According to r2SCAN+rVV10, a neutral B atom on Ga's site in GaN(0001) surface with hydrogen adatoms (0.75 ML H coverage, 1.05 nm² surface cell) has a mean length of the B atom's bonds to the host (in the top atomic layer (a covered site)) of 1.66 Å, a mean length of the B atom's bonds to the host (in the top atomic layer (a threefold site)) of 1.53 Å, an average B–host bond length for B in the third atomic layer of 1.65 angstrom and a mean length of the B atom's bonds to the host (in the fifth atomic layer) of 1.66 Å.